DFT results

crystal & symmetry & functional & lattice constant a [Å] & lattice constant b [Å] & lattice constant c [Å] \\
\hline
holmium manganese boride (Ho2Mn3B6) & Cmmm & GGA-PBE & 7.433 & 8.966 & 3.551 \\